Simulation summary

| Compound | Space group | Case | Method | Remark | Result |
|---|---|---|---|---|---|
| Lu3YO6 | P3m1 | - | DFT-PBEsol | - | lowest zone-centre optic mode frequency (negative when imaginary) 62.03 cm^-1 |
| SrCaPb2TeSeS2 | Pm | - | DFT-r2SCAN | - | ΔEf -1.43 eV/atom |
| PtAgCu3 | R3m | on the lattice of NiAgCu3 | DFT-PBEsol | without LO-TO splitting | ω_max(Γ) 301 cm^-1 |
| Be3Zn2S5 | R3m | - | DFT-r2SCAN | without LO-TO splitting | ω_max(Γ) 636 cm^-1 |
| K2AgSb | Cmcm | - | DFT-PBEsol | without LO-TO splitting | ω_max(Γ) 197 cm^-1 |
| Y3PdHg2 | P-3m1 | - | DFT (LDA) | - | ΔEf -0.72 eV/atom |
| BaPdZn2 | R-3m | on the lattice of BaCuZn2 | DFT-HSE06 | - | N(E) within ~0.2 eV of EF 0.540 states/eV per atom; Fermi velocity averaged over the Fermi surface 5.644 10⁵ m/s |
| ZnGa2Se2Te2 | P1 | - | r²SCAN+D3(BJ)-ATM | - | me* 0.16 m₀ |